{"compound": "OH/H-terminated Ge(100)-(2×1) (one of each per dimer, all OH on the same side of the dimer row)", "system": "surface Ge atom (bonded to 3 Ge, and to Si of the adsorbate; 1.6 Å below the adsorbate-free surface's top heavy atom) beside reacted Si2H6 (split into H3OSi (with OH from the slab, on Ge) and H4Si (with no bond to the surface)), adsorbate coverage of 0.78 per nm²", "method": "HSE06 ΔSCF on r2SCAN+rVV10 geometries", "remark": "its lab check passed, but had no case like this; a 3p hole stands in for the 3d one; other products may be lower", "EB(Ge 3d5/2) (adsorbate-free surface E_vac = 0, calibrated to one experimental line) [eV]": 33.90, "Ge 3d5/2 BE shift from the substrate signal [eV]": -0.05}
{"compound": "HBr on fluorinated m-ZrO2(001) (7.5 bridging F/nm²)", "system": "molecular adsorption, coverage 0.93 nm⁻²", "method": "r2SCAN+rVV10", "remark": "not checked against measurements; at best metastable, as a reacted form is lower in r2SCAN+rVV10", "adsorption energy, negative when adsorption is favourable [eV]": -0.58}
{"compound": "pristine bixbyite-type Y2O3(111)", "system": "Br atom (bonded to 3 Y of the surface) of reacted HBr (split into Br (on Y) and H (on O)), adsorbate coverage of 0.52 per nm²", "method": "r2SCAN ΔSCF on r2SCAN+rVV10 geometries", "remark": "its lab check passed, but had no case like this; other products may be lower", "EB(Br 3d5/2) (adsorbate-free surface E_vac = 0, calibrated to one experimental line) [eV]": 73.74}
{"compound": "zincite (zinc(II) oxide)", "system": "Na_Zn-Ga_Zn complex, lowest-energy configuration for each charge state", "method": "r2SCAN meta-GGA", "remark": "not checked against measurements", "relaxation volume in charge state 0 [Å^3]": 4.4, "dE_f/dε for biaxial strain in the (001) plane, tension positive, q = 0 [meV/%]": -61, "lowest slope of formation energy vs. tensile strain among defect orientations, uniaxial stress along [100], charge 0 [meV/%]": -23, "strain derivative of the defect formation energy for uniaxial stress along [100] (tensile strain positive), charge state 0, maximum over defect orientations [meV/%]": -12}